First-principles data

1. Ni6BSi2 (P-62m), +1.6% uniaxial strain along [0001]: GGA-PBEsol near-Fermi-level density of states (DOS, window half-width ≈ 0.2 eV) 0.429 states/eV per atom, E(ε) − E(0) 0.606 meV atom⁻¹, uniaxial normal stress (compression negative) 1.264 GPa